Si2ON2 (space group Cmc21), (110) surface, ending in SiN over O | r²SCAN | outward displacement of the outermost Si atoms relative to the slab centre -0.39 Å | outward displacement of the outermost N atoms relative to the slab centre -0.05 Å
MnOHCl(1 0 0) surface (space group Pnma), Cl (out of OHCl) termination above Mn, OH (out of OHCl), OHCl, Mn, Mn, OHCl and OHCl | r2SCAN+U+rVV10 | outward displacement of the outermost Cl atoms relative to the slab centre 0.25 Å
NbSr2O3N(1 0 0) surface (space group Cmcm), O termination above Sr | r²SCAN | outward displacement of the outermost O atoms relative to the slab centre -0.03 Å
CuDyEuS3(0 0 1) surface (space group Pnma), half a plane of Eu termination above S | r²SCAN | outward displacement of the outermost Eu atoms relative to the slab centre -0.51 Å
Sc2S3(0 0 1) surface (space group Fddd), ScS2 termination above Sc2S2 | r²SCAN | outward displacement of the outermost S atoms relative to the slab centre 0.04 Å | outward displacement of the outermost Sc atoms relative to the slab centre -0.25 Å
chalcopyrite ZnSiN2(1 0 2) surface, N termination above Zn2Si2N2 | r²SCAN | outward displacement of the outermost N atoms relative to the slab centre 0.07 Å
In5IrSr(1 0 0) surface (space group P4/mmm), half a plane of In termination above SrIrIn2 | r²SCAN | outward displacement of the outermost In atoms relative to the slab centre -0.04 Å
Sn5Ba3(1 1 0) surface (space group Cmcm), Sn termination above Ba | r²SCAN | outward displacement of the outermost Sn atoms relative to the slab centre -0.05 Å
Na2MnN4H8(0 1 0) surface (space group P21/c), half a plane of H termination above H, H, N, H, N, Na, H, Mn, N, NaH, H, N, H, H, N, H, NaH, N, Mn, H, Na, N, H, N, H, H, 2 H and H | r²SCAN | outward displacement of the outermost H atoms relative to the slab centre 0.26 Å
Zr5N2(1 0 0) surface (space group C2/c), Zr termination above N | r²SCAN | outward displacement of the outermost Zr atoms relative to the slab centre -0.27 Å
Nb2CS MAX phase (space group P63/mmc), (10-10) surface, ending in S (out of Nb2S) over 2 Nb (out of Nb2S) and 2 C | r²SCAN | outward displacement of the outermost S atoms relative to the slab centre -0.03 Å
rock-salt ErP(1 1 0) surface, half a plane of ErP termination above ErP | r²SCAN | outward displacement of the outermost Er atoms relative to the slab centre -0.24 Å | outward displacement of the outermost P atoms relative to the slab centre -0.03 Å
AlOCl (space group Pca21), (010) surface, ending in Cl over Al | r2SCAN+rVV10 | outward displacement of the outermost Cl atoms relative to the slab centre 0.01 Å
AuRuSc2(1 0 0) surface (space group P4/mmm), half a plane of Sc termination above RuAu | r²SCAN | outward displacement of the outermost Sc atoms relative to the slab centre -0.28 Å
Ti3O(10-10) surface (space group P-31c), Ti4O termination above Ti4O2 | r²SCAN | outward displacement of the outermost Ti atoms relative to the slab centre -0.09 Å | outward displacement of the outermost O atoms relative to the slab centre -0.07 Å
SrP2(0 1 0) surface (space group P21/c), half a plane of Sr termination above P | r²SCAN | outward displacement of the outermost Sr atoms relative to the slab centre -0.49 Å
Co2HfAl (space group Fm-3m), (111) surface, ending in half a plane of Hf over Co | r²SCAN | outward displacement of the outermost Hf atoms relative to the slab centre -0.10 Å
MnFeP2O8(1 0 0) surface (space group Pmn21), 2 O termination above MnFeP2O4 | r2SCAN+U | outward displacement of the outermost O atoms relative to the slab centre -0.09 Å
MnBaSbF(1 0 1) surface (space group P4/nmm), Sb termination above MnF | r2SCAN+rVV10 | outward displacement of the outermost Sb atoms relative to the slab centre 0.03 Å
stannite-type SnFeCu2Se4(0 0 1) surface, half a plane of Cu termination above 2 Se | r²SCAN | outward displacement of the outermost Cu atoms relative to the slab centre -1.27 Å
K2NaFeO3 (space group Cmme), (101) surface, ending in KFe over 2 O | r2SCAN+U | outward displacement of the outermost Fe atoms relative to the slab centre -0.27 Å | outward displacement of the outermost K atoms relative to the slab centre -0.18 Å
trirutile WNbLiO6(0 0 1) surface, Li termination above 2 O | r²SCAN | outward displacement of the outermost Li atoms relative to the slab centre -0.24 Å
γ-In2Se3(10-10) surface, Se termination above In2Se3 | r2SCAN+rVV10 | outward displacement of the outermost Se atoms relative to the slab centre 0.02 Å
Al3Fe2(1 0 3) surface (space group I4/mmm), half a plane of Al termination above Fe | r²SCAN | outward displacement of the outermost Al atoms relative to the slab centre -0.12 Å
hexagonal perovskite Ir2MgBa3O9(11-20) surface, 3 O termination above Ba3MgIr2O3 | r²SCAN | outward displacement of the outermost O atoms relative to the slab centre -0.08 Å
Mn4YLaGe4(0 0 1) surface (space group P4/mmm), half a plane of La termination above Ge | r²SCAN | outward displacement of the outermost La atoms relative to the slab centre -0.28 Å
monoclinic MoMnSr2O6(0 1 0) surface, O termination above O | r2SCAN+U | outward displacement of the outermost O atoms relative to the slab centre -0.17 Å
Mn2ZnS4(1 1 1) surface (space group Fd-3m), half a plane of Mn termination above Zn | r²SCAN | outward displacement of the outermost Mn atoms relative to the slab centre -0.26 Å
C40 TaGe2(0001) surface, TaGe2 termination above TaGe2 | r²SCAN | outward displacement of the outermost Ta atoms relative to the slab centre -0.13 Å | outward displacement of the outermost Ge atoms relative to the slab centre 0.23 Å
Pd2Zr(0 0 1) surface (space group I4/mmm), Pd termination above Zr | r²SCAN | outward displacement of the outermost Pd atoms relative to the slab centre -0.03 Å
Ni8Co(1 1 0) surface (space group I4/mmm), 3 Ni termination above CoNi2 | r²SCAN | outward displacement of the outermost Ni atoms relative to the slab centre -0.05 Å
Mg(ClO4)2·2H2O(0 0 1) surface (space group C2/m), O termination above Cl | r2SCAN+rVV10 | outward displacement of the outermost O atoms relative to the slab centre -0.22 Å